Calculated properties

compound  symmetry  functional  remark  result
orthorhombic BaLaMg₁₀  No. 47  r2SCAN  -  elastic constant (C11) 76.3 GPa; elastic constant (C12) 16.6 GPa; elastic constant (C13) 15.6 GPa; elastic constant (C22) 57.7 GPa; elastic constant (C23) 22.6 GPa; elastic constant (C33) 57.0 GPa
monoclinic Zn₂VWO₆  No. 14  r²SCAN+U  -  elastic constant (C11) 322 GPa; elastic constant (C12) 159 GPa; elastic constant (C13) 132 GPa; elastic constant (C22) 381 GPa; elastic constant (C23) 130 GPa; elastic constant (C33) 311 GPa
triclinic C₂₂H₂₆N₄O₄  No. 2  r²SCAN+rVV10  -  elastic constant (C44) 4.9 GPa; elastic constant (C55) 20.3 GPa; elastic constant (C66) 3.4 GPa; elastic constant (C14) 2.3 GPa; elastic constant (C15) -10.7 GPa; elastic constant (C16) -2.8 GPa
monoclinic YMg₉Ag₃  No. 12  r2SCAN  -  elastic constant (C44) 42.7 GPa; elastic constant (C55) 20.3 GPa; elastic constant (C66) 25.4 GPa; elastic constant (C15) 2.7 GPa; elastic constant (C25) -6.2 GPa; elastic constant (C35) -0.5 GPa
monoclinic Ba₃Te₂F₂  No. 12  r²SCAN+rVV10  -  elastic constant (C44) 32.8 GPa; elastic constant (C55) 16.7 GPa; elastic constant (C66) 8.5 GPa; elastic constant (C15) 1.2 GPa; elastic constant (C25) -2.2 GPa; elastic constant (C35) -10.2 GPa
monoclinic Cu₃Zn(P₂O₇)₂  No. 14  r2SCAN  -  elastic constant (C46) -9.6 GPa
C  Fmmm  r²SCAN+rVV10  elastically unstable  elastic constant (C11) 1095 GPa; elastic constant (C12) 189 GPa; elastic constant (C13) -2.1 GPa; elastic constant (C22) 1098 GPa; elastic constant (C23) -7.3 GPa; elastic constant (C33) 41.1 GPa
monoclinic La₆Ru₂Ga  No. 12  r2SCAN  -  elastic constant (C11) 44.1 GPa; elastic constant (C12) 42.9 GPa; elastic constant (C13) 18.6 GPa; elastic constant (C22) 56.6 GPa; elastic constant (C23) 26.6 GPa; elastic constant (C33) 71.1 GPa
triclinic MgHfV₂O₆  No. 1  r²SCAN+U  -  elastic constant (C11) 323 GPa; elastic constant (C12) 156 GPa; elastic constant (C13) 123 GPa; elastic constant (C22) 322 GPa; elastic constant (C23) 126 GPa; elastic constant (C33) 277 GPa
orthorhombic YbNiGa₂  No. 63  r2SCAN  -  elastic constant (C11) 157 GPa; elastic constant (C12) 61.1 GPa; elastic constant (C13) 83.7 GPa; elastic constant (C22) 98.4 GPa; elastic constant (C23) 43.6 GPa; elastic constant (C33) 130 GPa
triclinic AuSb₂F₁₂  No. 2  r²SCAN+rVV10  -  elastic constant (C11) 28.5 GPa; elastic constant (C12) 11.4 GPa; elastic constant (C13) 16.2 GPa; elastic constant (C22) 44.9 GPa; elastic constant (C23) 17.3 GPa; elastic constant (C33) 41.1 GPa
Pd3Sn2Sb  Cmcm  r2SCAN  -  elastic constant (C11) 145 GPa; elastic constant (C12) 105 GPa; elastic constant (C13) 103 GPa; elastic constant (C22) 143 GPa; elastic constant (C23) 104 GPa; elastic constant (C33) 146 GPa
monoclinic Y₃GaOS  No. 11  r2SCAN  -  elastic constant (C11) 104 GPa; elastic constant (C12) 59.5 GPa; elastic constant (C13) 33.7 GPa; elastic constant (C22) 136 GPa; elastic constant (C23) 32.0 GPa; elastic constant (C33) 123 GPa
Ag5F7  P-1  r2SCAN  -  elastic constant (C24) -3.5 GPa; elastic constant (C25) 5.5 GPa; elastic constant (C26) -15.8 GPa; elastic constant (C34) 1.3 GPa; elastic constant (C35) 5.5 GPa; elastic constant (C36) -6.4 GPa
tetragonal Fe₇Ni  No. 139  r2SCAN  -  elastic constant (C11) 323 GPa; elastic constant (C12) 97.0 GPa; elastic constant (C13) 149 GPa; elastic constant (C33) 261 GPa; elastic constant (C44) 118 GPa; elastic constant (C66) 57.3 GPa
Nb2NiAs  P21/m  r2SCAN  -  elastic constant (C11) 330 GPa; elastic constant (C12) 152 GPa; elastic constant (C13) 149 GPa; elastic constant (C22) 338 GPa; elastic constant (C23) 150 GPa; elastic constant (C33) 291 GPa
C3H10CuO8  P-1  r²SCAN+rVV10  -  elastic constant (C44) 16.3 GPa; elastic constant (C55) 11.8 GPa; elastic constant (C66) 12.5 GPa; elastic constant (C14) -3.8 GPa; elastic constant (C15) 8.4 GPa; elastic constant (C16) -11.8 GPa
tetragonal ScCo₄Al₃  No. 123  r2SCAN  -  elastic constant (C11) 301 GPa; elastic constant (C12) 42.6 GPa; elastic constant (C13) 76.4 GPa; elastic constant (C33) 295 GPa; elastic constant (C44) 121 GPa; elastic constant (C66) 98.9 GPa
orthorhombic SrCaGaSi  No. 38  r2SCAN  -  elastic constant (C11) 106 GPa; elastic constant (C12) 20.4 GPa; elastic constant (C13) 21.0 GPa; elastic constant (C22) 82.9 GPa; elastic constant (C23) 25.6 GPa; elastic constant (C33) 67.4 GPa
orthorhombic Ca₃Au  No. 62  r2SCAN  -  elastic constant (C11) 50.4 GPa; elastic constant (C12) 23.9 GPa; elastic constant (C13) 24.1 GPa; elastic constant (C22) 33.4 GPa; elastic constant (C23) 15.1 GPa; elastic constant (C33) 44.4 GPa
trigonal Ta₁₀Al₆B  No. 162  r2SCAN  -  elastic constant (C11) 328 GPa; elastic constant (C12) 137 GPa; elastic constant (C13) 104 GPa; elastic constant (C33) 365 GPa; elastic constant (C44) 108 GPa; elastic constant (C15) 25.9 GPa
orthorhombic TiZn₅  No. 65  r2SCAN  -  elastic constant (C44) 62.0 GPa; elastic constant (C55) 58.1 GPa; elastic constant (C66) 79.2 GPa
monoclinic CaAg₂MgF₆  No. 14  r2SCAN  -  elastic constant (C46) 4.4 GPa
orthorhombic HfZr₂NiRh₂In₃  No. 38  r2SCAN  -  elastic constant (C44) 56.5 GPa; elastic constant (C55) 80.9 GPa; elastic constant (C66) 84.0 GPa